crystal & space group & method & remark & MgHgPb$_{2}$As$_{4}$–MgHgGe$_{2}$As$_{4}$ mixing energy (I-4 endmembers as reference) [meV per atom] \\
\hline
monoclinic As$_{4}$GeHgMgPb & No. 5 & r2SCAN0 & doubtful: it includes the strain energy of another functional's geometry & 10.08 \\